Calculated properties

According to r²SCAN, an O atom (bonded to 2 Ga and 1 Zn; 2.82 Å from the defect) at an O vacancy holding one H (charge -1; as H on metal; the missing O was bonded to 1 In, 1 Ga and 1 Zn; nearest metals Ga at 1.8 Å, Zn at 1.9 Å, In at 2.6 Å, Ga at 2.8 Å and Ga at 3.4 Å) in amorphous InGaZnO4 of low density (5.53 g/cm³) (remark: not checked against measurements; a learned potential made the glass; metals trap two of the electrons, and in HSE06 such forms are almost never as stable as charge +1; without the cell's charged background, about 0.2 eV higher per unit of positive charge; with the core hole its sign may differ) has an initial-state chemical shift of the O 1s binding energy from its mean in the defect-free film of 0.67 eV and a change in the atom's initial-state O 1s binding energy on introducing the defect of 0.29 eV.
At the r2SCAN molecular dynamics level, the recoil ejection of Si(CH3)2 from the surface of amorphous SiO2 with 4.1 Si-CH3 per nm² (kick along the outward normal to the group Si(CH3)2 as a whole, which has 2 Si-O bonds to the surface and whose Si lies 2.64 Å below the highest atom, 1.45 nm² cell at 0 K) (remark: not checked against measurements; a learned potential made the glass; the threshold for a recoil of one of its atoms alone could be quite different) shows a threshold recoil energy (at which the Si leaves as SiO(CH3)2) of 15.4 eV.